Computed values

β-Si3N4(0001) with 6.0 NH2/nm² and 6.0 NH/nm², band of the N-H stretch of hydrogen-bonded NH bonded to two Si (the lower in wavenumber of 2 such; one mode per cell) at the reacting site after the step N-H* + SiH2I2 → N-SiH2I* + HI, cell covering 1.5 square nanometres by rev-vdW-DF2 (remark: such values missed their lab check in r2SCAN+rVV10; the product may have lower forms) => harmonic wavenumber 3103 cm^-1
alpha-alumina (No. 167), yttrium substitutional on aluminum next to a carbon substitutional on aluminum, charge +1, C1 symmetry, local vibrational mode: the 3rd highest of 3, mostly of atoms other than the defect's C by r2SCAN (remark: its lab check passed, but had no case like this) => harmonic wavenumber 1058 cm^-1
amorphous SiO2 slab bearing 4.1 OH per square nanometer of surface, band of the antisymmetric C-H stretch of CH2 bonded to C and N (2 modes per cell) at the reacting site after the step O-H* + Hf(NEtMe)4 → O-Hf(NEtMe)3* + HNEtMe, cell covering 1.5 square nanometres by rev-vdW-DF2 (remark: such values missed their lab check in r2SCAN+rVV10; one small patch, and a learned potential made the glass; the product may have lower forms) => intensity-weighted mean harmonic frequency 2885 cm^-1
otherwise H-passivated Si(001)-(2×1) surface, band of the skeletal bend at B bonded to two Cl and Si (mixed with the skeletal bend at Si bonded to B and three Si; motion of the slab's own bonds; one mode per cell) at the reacting site after the step BCl3(g) → BCl2* + Cl* (at the two atoms of one dimer (bare Si and bare Si)), cell covering 2.4 square nanometres by r2SCAN+rVV10 (remark: the product may have lower forms) => harmonic wavenumber 426 cm^-1
diamond-cubic germanium (No. 227), hydrogen at an interstitial site next to a silicon substitutional, at the measured lattice, charge +1, C3v symmetry, local vibrational mode: the 2nd highest of 4, 2-fold degenerate by r2SCAN => harmonic wavenumber 404 cm^-1, vibrational wavenumber in the harmonic approximation using a cell with 64 sites and a single k point 411 cm^-1, harmonic frequency with the defect's H replaced by D 402 cm^-1, harmonic wavenumber for ²⁸Si → ³⁰Si isotopic substitution at the Si atom of the defect 394 cm^-1
clean Si0.5Ge0.5(001)-2×1, band of the bend of SiH bonded to two Ge and Si (2 modes per cell) at the reacting site after the step SiH2Cl2(g) → SiHCl2* + H* (at the two atoms of one dimer (bare Si and bare Si)), cell covering 2.5 square nanometres by r2SCAN+rVV10 (remark: the product may have lower forms) => intensity-weighted mean harmonic frequency 611 cm^-1, harmonic wavenumber with deuterium substituted for hydrogen 461 cm^-1
pristine Ru(0001), band of the antisymmetric Ru-N stretch of NH2 bonded to two Ru (one mode per cell) at the reacting site after the step NH3 → NH2* + H* (NH3 dissociates at a bond to H), cell covering 1.0 square nanometres by r2SCAN+rVV10 (remark: such values missed their lab check in r2SCAN+rVV10; the product may have lower forms) => harmonic wavenumber 351 cm^-1, harmonic wavenumber with deuterium substituted for hydrogen 325 cm^-1
4H-silicon carbide (No. 186), carbon self-interstitial next to a magnesium substitutional on silicon, 4H polytype, charge -2, Cs symmetry, local vibrational mode: the 2nd highest of 3, mainly a stretch of Si-C by RPBE at r2SCAN's lattice (remark: may lie within the host's longitudinal optical band) => harmonic wavenumber 957 cm^-1
monoclinic hafnium oxide, silicon substitutional on hafnium next to a magnesium substitutional on hafnium, charge -2, C1 symmetry, local vibrational mode: the highest of 2, mainly a stretch of O-Si by r2SCAN (remark: its lab check passed, but had no case like this) => harmonic wavenumber 910 cm^-1, harmonic wavenumber for ²⁸Si → ³⁰Si isotopic substitution at the Si atom of the defect 899 cm^-1, harmonic vibrational frequency with ¹⁸O substituted for ¹⁶O at an O site 1.64 Å from the defect Si atom 891 cm^-1
diamond (111) face with all top-layer carbon atoms singly terminated by hydrogen, band of the bend of CH bonded to three C (mixed with the umbrella of CH3 bonded to Si; 7 modes per cell) at the reacting site after the step C-H* + SiMe3(NMe2) → C-SiMe3* + HNMe2, cell covering 0.9 square nanometres by PBEsol (remark: the product may have lower forms) => intensity-weighted mean harmonic frequency 1213 cm^-1
beta-gallium oxide (No. 12), hydrogen at an interstitial site next to a magnesium substitutional on gallium, charge 0, at a 6-fold site of Ga, C1 symmetry, local vibrational mode: the highest of 2, mainly a stretch of O-H by HSE06 at r2SCAN's lattice (remark: rough, as the stretch pulls hard on its neighbours) => harmonic wavenumber 3561 cm^-1